Simulation summary

Formula	Symmetry	System	Method	Remark	Result
CH₃C(C)CHCCH₂/Ru(0001) adsorption system	-	-	rev-vdW-DF2	this method missed its lab check	ΔE_form (ref. CH₄(g) and H₂(g)) 4.36 eV
Al(N(CH3)2)2Cp adsorbed on Al-terminated θ-CuAl2(001)	-	-	RPBE//rev-vdW-DF2	the same calculation in rev-vdW-DF2 missed its lab check on binding energies	harmonic Gibbs free energy of adsorption at 10 Pa and 200 °C 0.66 eV; harmonic Gibbs free energy of adsorption at 10 Pa and 300 °C 0.99 eV; harmonic Gibbs free energy of adsorption at 10 Pa and 400 °C 1.32 eV
a parallel bilayer of MoSi2N4 sliding from AbBcBbA BcCaCcB to AbBcBbA CaAbAaC stacking	-	sites lettered from the bottom, anions in capitals	LDA	not checked against measurements; the LDA lacks long-range dispersion	interlayer BE 9.02 meV/Å²
ligand substitution reaction [Ga(H₂O)₆]³⁺ + C₃H₃NS → [Ga(C₃H₃NS)(H₂O)₅]³⁺ + H₂O in water	-	ligand, in any protonation state: thiazole	DLPNO-CCSD(T)/CBS//B3LYP-D4 plus ωB97M-V/SMD solvation with no outer waters	the same calculation in ωB97M-V/SMD missed its lab check; the method's mean absolute error on like measurements is 9.5 log units	log K for binding at 25 °C 2.2
elemental silicon	-	B(Si)-Zn(Si) pair, charge 0, spin 1/2, about Cs symmetry, nucleus: Si with 4 Si at 2.35 to 2.36 Å, 3.79 Å from the atom with the most spin, mean of 2 alike	HSE06	the ground state is unsure; probably depends on the cell's size; the isotropic part lacks core polarization	eigenvalue of A(²⁹Si) closest to zero -2.43 MHz; median-magnitude eigenvalue of A(²⁹Si) -2.51 MHz; silicon-29 hyperfine interaction along the principal axis of strongest coupling -10.6 MHz
wurtzite AlN with 33.3% In on the cation sublattice	-	(0001) thin film under -1% biaxial strain, one quasirandom Al₃₂In₁₆N₄₈ supercell	r2SCAN+rVV10	not checked against measurements	√(C33^D/ρ) 8.63 km/s
thermal ALD of NiSi2 on Si-terminated NiSi2(111) from Ni(dmap)2, then SiH2I2	-	doses: 10 Pa for 2 s then 100 Pa for 10 s, with 5 s purges, dmap: 1-dimethylamino-2-propoxide	a mean-field microkinetic model on rev-vdW-DF2 (worse than guessing on published processes)	this model missed its lab check; growth from the precursor alone may be false; the model has no sink for the precursor's carbon, so any that stays limits growth; saturation is unsure, as dense layers rebuild the surface; no growth of NiSi2, with solid SiO2 favoured; that may be false, as this functional puts deposition too far uphill	net Ni growth per cycle at 300 °C 0.00 atoms/nm²; net Si growth per cycle at 300 °C 0.00 atoms/nm²; net Ni growth per cycle at 400 °C 0.00 atoms/nm²; net Si growth per cycle at 400 °C 0.00 atoms/nm²
beta-Si3N4	P63/m	Si on N's site next to a vacancy of N, on the N site with 3 Si neighbours at a mean 1.74 Å and the N site with 3 Si neighbours at a mean 1.74 Å, net spin 0 μB at charge 0 and 1 μB at charge -1, in a metastable form at charge 0	HSE06	one charge is never the lowest (negative U); from an extrapolated curve; such barriers missed their lab check, and real ones can be far lower	Eb,p (classical, CC diagram, q = -1 before capture) 2.12 eV
gas-phase insertion pathway from InCl₃ + SiH₂ to In(SiH₂Cl)Cl₂	-	-	ωB97X-D3(BJ)	-	reaction entropy ΔSr (298 K, 1 bar) -138.6 J/(mol K); vibrational zero-point term in ΔrH 16.5 kJ/mol
IrSi	Pnma	free-standing 0.42 nm diameter [001] nanowire, 6 atoms per repeat, as Ir3Si3	r2SCAN	partly reconstructed from the ideal cut; magnetic here, unlike the bulk, perhaps spuriously	maximum atomic magnetic moment 0.35 Bohr magnetons; min. on-site moment μ_min (negative if antiparallel to μ_max) 0.01 Bohr magnetons; summed site magnetic moments Σm_i per 6-atom cell 0.72 Bohr magnetons
bond scission of adsorbed CFO that gives CO* and F* on iridium (211)	-	-	harmonic transition-state theory on rev-vdW-DF2	this method missed its lab check on barriers; the saddle is mainly another motion than the bond's breaking	log10 kf(200 °C) in s⁻¹ 7.6; log10 kf(300 °C) in s⁻¹ 8.6; log10 kf(400 °C) in s⁻¹ 9.3; log10 of the reverse reaction rate per site in s⁻¹ at unit coverages and 300 °C -1.4
NH₃ on an a-HfO₂ slab with a surface density of 6.7 F per nm²	-	adsorbed as the whole molecule, 0.84 per square nanometre	RPA@PBEsol//r2SCAN+rVV10	not checked against measurements; one small patch, and a learned potential made the glass; the surface is metastable, as it has a lower form; a bond of the surface opens	adsorption energy, defined as E(adsorbate/surface) − E(surface) − E(free adsorbate) -1.54 eV